Calculated properties

Crystal & Case & Theory & Result \\
\hline
1st TS of Ga-As scission in GaAs wet etching (etchant HCl, water solvent, cluster model Ga(OH)2(H2O)-AsH2) & 3 further explicit waters, etchant at 1 mol/L, its parts already together, a path on which the metal first binds the new group; at this point: Ga-Cl forms & B3LYP-D4/C-PCM & d(Ga–As) for the bond to the leaving group 2.418 angstrom; imaginary frequency (absolute value) 48 cm-1; d(Ga–Cl) of the forming bond 3.029 angstrom; angle between the forming bond and the leaving-group bond 90 deg \\
intermediate in the aqueous oxidation of the Ga-As bond of Ga(OH)2(H2O)-AsH2 (a cluster model of GaAs) by H2O2 & 3 further explicit waters, etchant at 1 mol/L, multistep oxidation; at this point: with the bond whole and a new group other than water on the metal & B3LYP-D4/C-PCM & d(Ga–As) for the bond to the leaving group 2.421 angstrom \\
third TS of the aqueous Ga(OH)2(H2O)-AsH2 + HF reaction (Ga-As bond-breaking pathway, cluster model of GaAs) & 4 further explicit waters, etchant at 1 mol/L, a path on which the metal first binds the new group; at this point: Ga-As breaks & B3LYP-D4/C-PCM & d(Ga–As) for the bond to the leaving group 3.297 angstrom; imaginary frequency (absolute value) 32 cm-1 \\